Crystal & Symmetry & Case & Functional & Remark & Result \\
\hline
β-Si3N4 & P63/m & Nb on Si's site, net spin 0 μB at charge -3 and 1 μB at charge -4, in a metastable form at charge -3 & HISS & one charge is never the lowest (negative U); an unsure charge correction; such values missed their lab check & vertical emission energy for radiative electron capture at charge state -3 0.39 eV; vertical optical ionization energy, electron to the conduction band, initial charge state -4 1.98 eV; Eem^vert (h⁺ capture, initial q = -4) 4.65 eV; vertical photoionisation energy for hole release from charge state -3 6.23 eV \\
monoclinic HfO2 & P21/c & mercury at the hafnium position, total magnetic moment 1 μB for q = +1 and 0 μB for q = 0 & r²SCAN & such energies were too low in their lab check & vertical emission energy for radiative electron capture at charge state +1 2.97 eV \\
diamond-cubic Ge & Fd-3m & carbon at an interstitial site, total magnetic moment 0 μB for q = 0 and 1 μB for q = -1 & HISS & the spin is unsure; a lower electronic state was found; such values missed their lab check & vertical emission energy for radiative electron capture at charge state 0 0.09 eV; vertical photoionisation energy for hole release from charge state 0 0.97 eV \\
monoclinic ZrO2 & - & sulfur at the oxygen position, O sublattice position coordinated by 3 Zr atoms, mean separation 2.09 Å, total spin magnetization 0 μB (charge state +4), 1 μB (charge state +3) & DD-r2SCAN & it has rearranged away from the named sites; one charge is never the lowest (negative U); a lower electronic state was found; such values missed their lab check & vertical emission energy for radiative electron capture at charge state +4 1.60 eV \\
wurtzite GaN & P63mc & interstitial W, net spin 0 μB at charge +4 and 1 μB at charge +3, in a metastable form at charge +4 & HISS & such values missed their lab check & vertical emission energy for radiative electron capture at charge state +4 2.17 eV; vertical optical ionization energy, electron to the conduction band, initial charge state +3 3.64 eV; Eem^vert (h⁺ capture, initial q = +3) 0.42 eV; vertical photoionisation energy for hole release from charge state +4 1.89 eV \\
4H-SiC & - & chlorine at the carbon position, C(h) site, total magnetization 1 μ_B (q = +2) and 0 μ_B (q = +1) & DD-r2SCAN & the spin is unsure; such values missed their lab check & vertical emission energy for radiative electron capture at charge state +2 0.76 eV; vertical optical ionization energy, electron to the conduction band, initial charge state +1 1.62 eV; Eem^vert (h⁺ capture, initial q = +1) 1.89 eV; vertical photoionisation energy for hole release from charge state +2 2.74 eV \\
alpha-quartz SiO2 & - & phosphorus at the silicon position, μ_tot(q = 0) = 1 μB, μ_tot(q = -1) = 0 μB, q = -1 in a metastable atomic configuration & DD-r2SCAN & one charge is never the lowest (negative U); such values missed their lab check & vertical emission energy for radiative electron capture at charge state 0 0.69 eV; vertical optical ionization energy, electron to the conduction band, initial charge state -1 5.08 eV; Eem^vert (h⁺ capture, initial q = -1) 5.50 eV; vertical photoionisation energy for hole release from charge state 0 9.89 eV \\
HfZrO4 & Pc & interstitial H, net spin 0 μB at charge +1 and 1 μB at charge 0 & HISS & one charge is never the lowest (negative U); the host also self-traps holes; such values missed their lab check & Eem^vert (h⁺ capture, initial q = 0) 4.79 eV \\
c-Si & - & iron at an interstitial site, total magnetic moment 3 μB for q = +1 and 2 μB for q = 0 & DD-r2SCAN & this level is far from its measurements; such values missed their lab check & vertical emission energy for radiative electron capture at charge state +1 0.54 eV; vertical optical ionization energy, electron to the conduction band, initial charge state 0 0.73 eV; Eem^vert (h⁺ capture, initial q = 0) 0.41 eV; vertical photoionisation energy for hole release from charge state +1 0.61 eV \\
beta-Ga2O3 & - & chromium at the gallium position, Ga site surrounded by 4 O atoms averaging 1.84 Å away, m_tot(q = +2) = 1 μB, m_tot(q = +1) = 2 μB, q = +1 not in its ground-state configuration & DD-r2SCAN & such values missed their lab check & vertical emission energy for radiative electron capture at charge state +2 2.90 eV; vertical optical ionization energy, electron to the conduction band, initial charge state +1 5.39 eV \\
bixbyite In2O3 & Ia-3 & Cr on In's site, on the In site with 6 O neighbours at a mean 2.19 Å, net spin 1 μB at charge +2 and 2 μB at charge +1 & HISS & such values missed their lab check & vertical emission energy for radiative electron capture at charge state +2 1.44 eV \\
zinc-blende Si0.5Ge0.5 & - & germanium vacancy paired with fluorine at an interstitial site, ordered-alloy cell, N↑ − N↓ equivalent to 0 μB with defect charge +1 and 1 μB with defect charge 0 & HISS & the same atoms are lower as another defect; one charge is never the lowest (negative U); such values missed their lab check & vertical emission energy for radiative electron capture at charge state +1 0.91 eV; vertical optical ionization energy, electron to the conduction band, initial charge state 0 1.31 eV; vertical photoionisation energy for hole release from charge state +1 0.44 eV \\
wurtzite AlN & - & aluminum vacancy, total magnetic moment 3 μB for q = 0 and 2 μB for q = -1 & r²SCAN & such energies were too low in their lab check & vertical emission energy for radiative electron capture at charge state 0 2.93 eV; vertical optical ionization energy, electron to the conduction band, initial charge state -1 3.91 eV; Eem^vert (h⁺ capture, initial q = -1) 0.99 eV; vertical photoionisation energy for hole release from charge state 0 1.98 eV \\
zinc-blende InP & - & oxygen at the phosphorus position, total magnetic moment 0 μB for q = +1 and 1 μB for q = 0 & r²SCAN & such energies were too low in their lab check & vertical emission energy for radiative electron capture at charge state +1 0.05 eV; vertical optical ionization energy, electron to the conduction band, initial charge state 0 0.27 eV; Eem^vert (h⁺ capture, initial q = 0) 0.76 eV; vertical photoionisation energy for hole release from charge state +1 0.98 eV \\
corundum (Al2O3) & - & palladium at the aluminum position, total magnetic moment 2 μB for q = -1 and 1 μB for q = -2 & DD-r2SCAN & such values missed their lab check & vertical emission energy for radiative electron capture at charge state -1 1.69 eV; vertical optical ionization energy, electron to the conduction band, initial charge state -2 4.88 eV; Eem^vert (h⁺ capture, initial q = -2) 5.26 eV; vertical photoionisation energy for hole release from charge state -1 8.46 eV \\
zinc-blende GaP & - & tungsten at the gallium position, total magnetic moment 2 μB for q = +1 and 1 μB for q = 0 & HSE & such energies were too low in their lab check & vertical emission energy for radiative electron capture at charge state +1 1.11 eV; vertical optical ionization energy, electron to the conduction band, initial charge state 0 1.28 eV; Eem^vert (h⁺ capture, initial q = 0) 0.97 eV; vertical photoionisation energy for hole release from charge state +1 1.15 eV \\